- MnCo4Pd4 in I4/mmm: MACE-MPA-0 (machine-learned potential) elastic constant C44 95.45 GPa, Poisson's ratio (Hill average) 0.312, longitudinal speed of sound in a polycrystal 5.161 km/s, transverse speed of sound in a polycrystal 2.696 km/s, elastic Debye temperature 376.9 K
- cubic MnRu₂Zn in Fm-3m, cubic: MACE-MPA-0 (machine-learned potential) (remark: not the ground state) longitudinal speed of sound in a polycrystal 5.741 km/s, transverse speed of sound in a polycrystal 2.969 km/s, elastic Debye temperature 415.9 K
- orthorhombic Ti₃TaMn₄ in Fmmm, orthorhombic: PET-OMat-S (machine-learned potential) formation energy -0.3 eV/atom
- C20H28O4 in P-1: TM electron effective mass 1.13 m_e